Computed values

compound  symmetry  case  theory  remark  surface energy [J/m2]
BaMoSiO6  Fddd  (011) slab  r²SCAN  perhaps lowered by a distortion  0.60
BaTeS3  Pnma  (210) surface  r²SCAN  -  0.25
Ag2VO2(AsO4)  P-1  (001) slab  r²SCAN  -  0.45
YGG garnet  -  (100) slab  r²SCAN  may be polar  1.70
La5Sn3C  P6_3/mcm  (10-11) slab  r²SCAN  -  0.83
Co2Al  P4/mmm  (001) surface  r²SCAN  -  2.37
tetragonal BaNi2As2  I4/mmm  (102) slab, without spin polarization  r²SCAN  -  0.69
CaPtSi  P2_13  (502) slab  r²SCAN  -  1.28
ScRhSb  Pnma  (100) slab  r²SCAN  perhaps lowered by a distortion  1.10
ordered Mg0.75Zn0.25S  P-43m  (331) slab  r2SCAN+rVV10  -  0.93
ErIrP  Pnma  (210) slab  r²SCAN  -  1.21
CsAgZrTe3  Cmcm  (010) surface  r2SCAN+rVV10  -  0.36